Crystal	Case	Theory	Remark	Result
CH$_3$C(C)CH(ads) → CH$_3$CC(ads) + CH(ads) on Ru(10$\bar{1}$1)	-	harmonic transition-state theory on rev-vdW-DF2	this method missed its lab check on barriers	base-10 logarithm of the forward reaction rate constant in s⁻¹ at 200 °C 7.0; base-10 logarithm of the forward reaction rate constant in s⁻¹ at 300 °C 8.0; base-10 logarithm of the forward reaction rate constant in s⁻¹ at 400 °C 8.8; log10(k$_{rev}$/s⁻¹) at 300 °C, per site at unit coverages 1.6
reaction AlH2(dmap)* → AlH2* + dmap* on Al-terminated θ-CuAl2(001)	dmap: 1-dimethylamino-2-propoxide	harmonic transition-state theory on r²SCAN+rVV10//rev-vdW-DF2	the same calculation in rev-vdW-DF2 missed its lab check on barriers; DFT didn't follow the whole path	base-10 logarithm of the forward reaction rate constant in s⁻¹ at 200 °C -3.2; base-10 logarithm of the forward reaction rate constant in s⁻¹ at 300 °C -0.3; base-10 logarithm of the forward reaction rate constant in s⁻¹ at 400 °C 1.7; log10(k$_{rev}$/s⁻¹) at 300 °C, per site at unit coverages 1.0; log10 of the reactive sticking coefficient at 300 °C 0.0
Mo(c-CCHCHCHCH)(CO)2(NO)* → Mo(CO)2(NO)* + c-CCHCHCHCH* on Mo(111)	-	harmonic transition-state theory on RPBE//rev-vdW-DF2	the barrier may be far too high, as the path may not begin at the reactant's lowest pose; no saddle was found on the path	base-10 logarithm of the forward reaction rate constant in s⁻¹ at 200 °C 10.7; base-10 logarithm of the forward reaction rate constant in s⁻¹ at 300 °C 11.5; base-10 logarithm of the forward reaction rate constant in s⁻¹ at 400 °C 12.1; log10(k$_{rev}$/s⁻¹) at 300 °C, per site at unit coverages 4.2
conversion of the ring species cyclo[CCCHCHCHCH]* to cyclo[CCCCHCHCH]* with release of H* onto Rh(211)	-	harmonic transition-state theory on rev-vdW-DF2	this method missed its lab check on barriers	base-10 logarithm of the forward reaction rate constant in s⁻¹ at 200 °C 4.9; base-10 logarithm of the forward reaction rate constant in s⁻¹ at 300 °C 6.3; base-10 logarithm of the forward reaction rate constant in s⁻¹ at 400 °C 7.4; log10(k$_{rev}$/s⁻¹) at 300 °C, per site at unit coverages 7.1
NH$_2$NH(ads) → NHNH(ads) + H(ads) on the Ir(111) surface	-	harmonic transition-state theory on rev-vdW-DF2	this method missed its lab check on barriers	base-10 logarithm of the forward reaction rate constant in s⁻¹ at 200 °C 4.2; base-10 logarithm of the forward reaction rate constant in s⁻¹ at 300 °C 5.8; base-10 logarithm of the forward reaction rate constant in s⁻¹ at 400 °C 7.0; log10(k$_{rev}$/s⁻¹) at 300 °C, per site at unit coverages 5.8
dissociation of adsorbed SiH$_2$I into adsorbed SiH$_2$ and I on Ni/Si-terminated NiSi(010) (b < a < c setting)	-	harmonic transition-state theory on rev-vdW-DF2	this method missed its lab check on barriers	base-10 logarithm of the forward reaction rate constant in s⁻¹ at 200 °C 10.3; base-10 logarithm of the forward reaction rate constant in s⁻¹ at 300 °C 10.7; base-10 logarithm of the forward reaction rate constant in s⁻¹ at 400 °C 10.9; log10(k$_{rev}$/s⁻¹) at 300 °C, per site at unit coverages 3.4
decomposition of SiCl$_2$N(CH$_3$)$_2$* into N(CH$_3$)$_2$* + SiCl$_2$* on the Si-terminated (021) facet of TiSi$_2$ in the C49 structure (cell axes a < c < b)	-	harmonic transition-state theory on rev-vdW-DF2	this method missed its lab check on barriers; the barrier may be too low, as DFT didn't follow the whole path	base-10 logarithm of the forward reaction rate constant in s⁻¹ at 200 °C 9.4; base-10 logarithm of the forward reaction rate constant in s⁻¹ at 300 °C 10.1; base-10 logarithm of the forward reaction rate constant in s⁻¹ at 400 °C 10.6; log10(k$_{rev}$/s⁻¹) at 300 °C, per site at unit coverages 6.9
the reaction cyclo[CH2CH2CH2CH2CH]* → cyclo[CH2CH2CH2CHCH]* + H* on Si-terminated hexagonal MoSi2(10-11)	-	harmonic transition-state theory on r²SCAN+rVV10//rev-vdW-DF2	the same calculation in rev-vdW-DF2 missed its lab check on barriers	base-10 logarithm of the forward reaction rate constant in s⁻¹ at 200 °C -0.8; base-10 logarithm of the forward reaction rate constant in s⁻¹ at 300 °C 1.5; base-10 logarithm of the forward reaction rate constant in s⁻¹ at 400 °C 3.1; log10(k$_{rev}$/s⁻¹) at 300 °C, per site at unit coverages -1.7
the reaction Al(CH3)* + H* → Al* + CH4* on Al/Co-terminated CoAl(110)	-	harmonic transition-state theory on rev-vdW-DF2	this method missed its lab check on barriers; a lower path, on which other bonds change too, may exist	common logarithm of the rate constant of the forward reaction in s⁻¹ per site, at 200 °C and unit coverages -9.5; common logarithm of the rate constant of the forward reaction in s⁻¹ per site, at 300 °C and unit coverages -5.6; common logarithm of the rate constant of the forward reaction in s⁻¹ per site, at 400 °C and unit coverages -3.0; log10(k$_{rev}$/s⁻¹) at 300 °C, per site at unit coverages 2.5
chlorine abstraction from CpTiCl3* by AlCl3* yielding CpTiCl2* and AlCl4* on the Al-terminated (110) surface of Al3Ti	-	harmonic transition-state theory on RPBE//rev-vdW-DF2	a lower path, on which other bonds change too, may exist	common logarithm of the rate constant of the forward reaction in s⁻¹ per site, at 200 °C and unit coverages 0.0; common logarithm of the rate constant of the forward reaction in s⁻¹ per site, at 300 °C and unit coverages 2.0; common logarithm of the rate constant of the forward reaction in s⁻¹ per site, at 400 °C and unit coverages 3.4; log10(k$_{rev}$/s⁻¹) at 300 °C, per site at unit coverages 3.8
Rh(CH$_2$CHCH$_2$)$_3$* dissociation into Rh(CH$_2$CHCH$_2$)$_2$* and CH$_2$CHCH$_2$* on the Al/Rh-terminated RhAl(110) surface	-	harmonic transition-state theory on RPBE//rev-vdW-DF2	only an estimate, as no saddle converged; the reactant is unbound in this method, so this means little	base-10 logarithm of the forward reaction rate constant in s⁻¹ at 200 °C 4.4; base-10 logarithm of the forward reaction rate constant in s⁻¹ at 300 °C 5.9; base-10 logarithm of the forward reaction rate constant in s⁻¹ at 400 °C 7.0
formation of SiN(C(CH$_3$)(NCH(CH$_3$)$_2$))(CH(CH$_3$)$_2$)* and H* from SiHN(C(CH$_3$)(NCH(CH$_3$)$_2$))(CH(CH$_3$)$_2$)* on the CoSi(100) surface terminated by Co and Si atoms	-	harmonic transition-state theory on RPBE//rev-vdW-DF2	-	base-10 logarithm of the forward reaction rate constant in s⁻¹ at 200 °C 13.0; base-10 logarithm of the forward reaction rate constant in s⁻¹ at 300 °C 13.1; base-10 logarithm of the forward reaction rate constant in s⁻¹ at 400 °C 13.1; log10(k$_{rev}$/s⁻¹) at 300 °C, per site at unit coverages 11.2